First-principles data

With r2SCAN meta-GGA, we obtain for InZnTi2 in I4/mmm a per-atom electron population of the occupied In(5p) states of 3.0 and a barycentre of the filled part of the In 5p band referenced to the Fermi energy of -2.87 eV.
Calculations on Cr2ScYB8 in Pmc2_1 with r2SCAN meta-GGA yield a per-atom electron population of the occupied Y(4d) states of 2.1, a barycentre of the filled part of the Y 4d band referenced to the Fermi energy of -4.11 eV, a per-atom electron population of the occupied Sc(3d) states of 1.7, a barycentre of the filled part of the Sc 3d band referenced to the Fermi energy of -3.23 eV, a per-atom electron population of the occupied Cr(3d) states of 5.0 and a barycentre of the filled part of the Cr 3d band referenced to the Fermi energy of -2.67 eV.
With r2SCAN meta-GGA, we obtain for Rh4Y3B4C3 in I4/mmm a per-atom electron population of the occupied C(2p) states of 3.3 and a barycentre of the filled part of the C 2p band referenced to the Fermi energy of -2.87 eV.
Calculations on SnBF5 in Cc with r2SCAN+rVV10 yield a per-atom electron population of the occupied Sn(5s) states of 1.8, a centroid of the occupied Sn 5s PDOS (E_VBM = 0) of -2.62 eV, a per-atom electron population of the occupied Sn(5p) states of 0.8, a centroid of the occupied Sn 5p PDOS (E_VBM = 0) of -3.42 eV, a per-atom electron population of the occupied B(2p) states of 0.8 and a centroid of the occupied B 2p PDOS (E_VBM = 0) of -6.44 eV.
Calculations on BiNiAs in Pmn2_1 with r2SCAN meta-GGA yield a per-atom electron population of the occupied As(4s) states of 1.8, a barycentre of the filled part of the As 4s band referenced to the Fermi energy of -11.06 eV, a per-atom electron population of the occupied As(4p) states of 3.6 and a barycentre of the filled part of the As 4p band referenced to the Fermi energy of -3.41 eV.
Calculations on HgTl2GeCl6 in P-1 with r2SCAN+rVV10 yield a per-atom electron population of the occupied Tl(6s) states of 2.0, a centroid of the occupied Tl 6s PDOS (E_VBM = 0) of -4.08 eV, a per-atom electron population of the occupied Tl(6p) states of 0.7, a per-atom electron population of the occupied Hg(5d) states of 10, a centroid of the occupied Hg 5d PDOS (E_VBM = 0) of -6.51 eV and a per-atom electron population of the occupied Ge(4s) states of 1.9.
With r2SCAN meta-GGA, we obtain for CuMnBaAs2 in I-4m2 a per-atom electron population of the occupied As(4s) states of 1.8, a barycentre of the filled part of the As 4s band referenced to the Fermi energy of -11.06 eV, a per-atom electron population of the occupied As(4p) states of 4.4 and a barycentre of the filled part of the As 4p band referenced to the Fermi energy of -2.97 eV.
With r2SCAN+U+rVV10, we obtain for N2H8CrF6 in P-3m1 a per-atom electron population of the occupied F(2p) states of 5.6 and a centroid of the occupied F 2p PDOS (E_VBM = 0) of -2.92 eV.